DFT results

Compound; Symmetry; Functional; Result
orthorhombic Ba2CdAs2; No. 72; HSE06; calculated E_g^dir 1.42 eV
orthorhombic indium vanadate (InVO4); No. 63; HSE06; "calculated E_g^dir 4.70 eV; calculated band gap including spin-orbit coupling 4.70 eV"